At the r2SCAN+rVV10 level, YbIn2Se4 in Cccm shows a main component V_zz of the EFG tensor at In of -8.77 ×10²¹ V/m², an In-site field-gradient asymmetry parameter of 0.75, a magnitude of the In quadrupole coupling constant of 164 MHz and a maximum indium nuclear quadrupole resonance (NQR) frequency of 26.0 MHz.
At the r2SCAN+rVV10 level, Sr2GaGeTe5 in Cmc21 shows a main component V_zz of the EFG tensor at Ga of 2.57 ×10²¹ V/m², a Ga-site field-gradient asymmetry parameter of 0.68, a magnitude of the Ga quadrupole coupling constant of 10.6 MHz, a maximum gallium nuclear quadrupole resonance (NQR) frequency of 5.71 MHz, a main component V_zz of the EFG tensor at Ge of -5.34 ×10²¹ V/m² and a Ge-site field-gradient asymmetry parameter of 0.22.
At the r2SCAN+rVV10 level, K2PdTeSe in Imm2 shows a main component V_zz of the EFG tensor at Se of -18.7 ×10²¹ V/m² and a Se-site field-gradient asymmetry parameter of 0.00.
At the r2SCAN+rVV10 level, MnAl2Te4 in I-42m shows a main component V_zz of the EFG tensor at Mn of -1.22 ×10²¹ V/m², a Mn-site field-gradient asymmetry parameter of 0.01, a magnitude of the Mn quadrupole coupling constant of 9.71 MHz, a maximum manganese nuclear quadrupole resonance (NQR) frequency of 2.91 MHz, a main component V_zz of the EFG tensor at Al of 0.043 ×10²¹ V/m² and an Al-site field-gradient asymmetry parameter of 0.11.
At the DFT (r2SCAN) level, Sc6SnAs2S3 in C2/m shows a main component V_zz of the EFG tensor at Sn of 8.33 ×10²¹ V/m², a Sn-site field-gradient asymmetry parameter of 0.48, a main component V_zz of the EFG tensor at As of 0.75 ×10²¹ V/m², an As-site field-gradient asymmetry parameter of 0.63, a magnitude of the As quadrupole coupling constant of 5.62 MHz and a maximum arsenic nuclear quadrupole resonance (NQR) frequency of 2.99 MHz.
According to r2SCAN+rVV10, Rb2KUTe4 in P2/m has a main component V_zz of the EFG tensor at K of -0.93 ×10²¹ V/m², a K-site field-gradient asymmetry parameter of 0.79, a magnitude of the K quadrupole coupling constant of 1.36 MHz and a maximum potassium nuclear quadrupole resonance (NQR) frequency of 0.749 MHz.
At the DFT (r2SCAN) level, HfNb2Sb in Cmcm shows a main component V_zz of the EFG tensor at Hf of -15.2 ×10²¹ V/m², a Hf-site field-gradient asymmetry parameter of 0.51, a magnitude of the Hf quadrupole coupling constant of 1240 MHz, a maximum hafnium nuclear quadrupole resonance (NQR) frequency of 258 MHz, a main component V_zz of the EFG tensor at Sb of -2.16 ×10²¹ V/m² and a Sb-site field-gradient asymmetry parameter of 0.89.
According to r2SCAN+rVV10, ZrSnSeS3 in Pmn21 has a main component V_zz of the EFG tensor at Se of -20.7 ×10²¹ V/m² and a Se-site field-gradient asymmetry parameter of 0.31.
According to r2SCAN+rVV10, Rb2TlAlSb2 in Ibam has a main component V_zz of the EFG tensor at Rb of -1.96 ×10²¹ V/m², a Rb-site field-gradient asymmetry parameter of 0.19, a magnitude of the Rb quadrupole coupling constant of 6.33 MHz, a maximum rubidium nuclear quadrupole resonance (NQR) frequency of 3.18 MHz, a main component V_zz of the EFG tensor at Tl of 6.18 ×10²¹ V/m² and a Tl-site field-gradient asymmetry parameter of 0.59.
At the DFT (r2SCAN) level, AlPaVO6 in P312 shows a main component V_zz of the EFG tensor at Al of -0.49 ×10²¹ V/m², an Al-site field-gradient asymmetry parameter of 0.74, a magnitude of the Al quadrupole coupling constant of 1.73 MHz, a maximum aluminum nuclear quadrupole resonance (NQR) frequency of 0.478 MHz, a main component V_zz of the EFG tensor at V of 6.04 ×10²¹ V/m² and a V-site field-gradient asymmetry parameter of 0.15.
According to r2SCAN+rVV10, Ag2PbThBr8 in P-1 has a main component V_zz of the EFG tensor at Ag of -9.53 ×10²¹ V/m², an Ag-site field-gradient asymmetry parameter of 0.45, a main component V_zz of the EFG tensor at Pb of -19.4 ×10²¹ V/m², a Pb-site field-gradient asymmetry parameter of 0.61, a main component V_zz of the EFG tensor at Th of 15.8 ×10²¹ V/m² and a Th-site field-gradient asymmetry parameter of 0.78.
At the DFT (r2SCAN) level, Sr3TcO6 in P21/c shows a main component V_zz of the EFG tensor at Tc of 8.51 ×10²¹ V/m², a Tc-site field-gradient asymmetry parameter of 0.28, a magnitude of the Tc quadrupole coupling constant of 26.5 MHz and a maximum technetium nuclear quadrupole resonance (NQR) frequency of 4.39 MHz.